Ti2AlAg in #123 by optB86b-vdW+SOC -> electronic density of states near the Fermi level (within about 0.2 eV) 1.239 states/eV per atom
CoBiTe in #31 by r2SCAN+rVV10 -> electronic density of states near the Fermi level (within about 0.2 eV) 0.390 states/eV per atom
vanadium(III) sulfide in #167, at 6 GPa by HSE06 -> electronic density of states near the Fermi level (within about 0.2 eV) 0.182 states/eV per atom
GaAl3N2Bi2 in Cmm2, on the lattice of GaAl3N2Sb2 by r2SCAN -> electronic density of states near the Fermi level (within about 0.2 eV) 0.215 states/eV per atom
Heusler HfPd2Sn in Fm-3m by PBEsol -> electronic density of states near the Fermi level (within about 0.2 eV) 0.402 states/eV per atom, mean Fermi velocity ⟨vF⟩ 5.278 10⁵ m/s, C11 162.4 GPa, C12 169.5 GPa, C44 71.27 GPa
CaZn2GaSi in I4mm, on the lattice of SrZn2GaSi by PBEsol+D3(BJ)+U -> electronic density of states near the Fermi level (within about 0.2 eV) 0.220 states/eV per atom
β-gold monoselenide in #12, +1.5% uniaxial strain along [001] by LDA -> electronic density of states near the Fermi level (within about 0.2 eV) 0.093 states/eV per atom
Ge2Si3C3 in #156, +3% shear strain between [11-20] and [1-100] by HSE06 -> electronic density of states near the Fermi level (within about 0.2 eV) 0.204 states/eV per atom, strain-induced change in total energy 4.612 meV/atom, shear stress 3.586 GPa